crystal; symmetry; system; theory; remark; surface energy per unit area [J m⁻²]
monoclinic Nb2O7Sr2(110) surface; C2/m; thickness t = 5.6 Å; HSE03; doubtful: it includes the strain energy of another functional's geometry; 0.56
Zr2Nb2C3; C2/m; (001) surface, 5.3 Å film; GGA-PBEsol; -; 2.52
Ta3Pt4; I4/mmm; (110) surface, 4.7 Å film; optPBE-vdW; doubtful: it includes the strain energy of another functional's geometry; 1.91
orthorhombic Mg3S2Se(100) surface; Immm; thickness t = 9.3 Å; HSE12s; doubtful: it includes the strain energy of another functional's geometry; 0.95
mixed-valence perovskite AuBr3Cs(100) surface; -; thickness t = 11.5 Å; PET-OMat-S (machine-learned potential); -; 0.06
hexagonal AgBiCa(10-10) surface; P63mc; thickness t = 12.5 Å; GGA-PBEsol; -; 0.89
orthorhombic Ag2BrCl(100) surface; Fmm2; thickness t = 5.6 Å; N12-SX; doubtful: it includes the strain energy of another functional's geometry; 0.10
tetragonal In2Ir2La(100) surface; I4/mmm; thickness t = 4.3 Å; vdW-DF-cx; doubtful: it includes the strain energy of another functional's geometry; 1.38
hexagonal Cu2Ta(11-20) surface; P6/mmm; thickness t = 8.4 Å; PET-OMat-S (machine-learned potential); -; 2.04
Sc4ZnC2Bi; P-6m2; (11-20) surface, 5.0 Å film; r²SCAN; -; 1.45
orthorhombic F3InMn(100) surface; Ama2; thickness t = 6.1 Å; GGA-PBEsol; not the ground state; 0.18
TiBi2; Fddd; (010) surface, 10.1 Å film; HSE; doubtful: it includes the strain energy of another functional's geometry; 0.79